hydroxylated wz-ZnO(0001) (5.6 μ-OH nm⁻²), surface Zn atom (bonded to 4 O; 1.3 Å below the adsorbate-free surface's top heavy atom; Zn-O 1.95 to 2.11 Å; one of 2 alike) beside the adsorbed product of the step O-H* + O-GaMe2* → (O)2GaMe* + CH4 (earlier: GaMe3 binds at O-H and loses Me as CH4), surface coverage 0.92 nm⁻² by HSE06 ΔSCF on r2SCAN+rVV10 geometries (remark: its lab check passed, but had no case like this; the slab has an unscreened polarization field; the slab's own field lowers the top's lines by roughly 0.2 eV against the substrate's; its calibration, in a metal, may not carry over; the product may have lower forms) -> binding energy E_b of the zinc 2p3/2 level with respect to the vacuum level of the surface without adsorbates (calibrated to one measured line) 1024.73 eV